Computed values

1. Rb$_2$SnTe$_4$ in P2$_1$/c, No. 14: r²SCAN+rVV10 volume 42.6 Å³/atom
2. YTiSi in P4/nmm: r²SCAN+rVV10 formation energy -0.75 eV/atom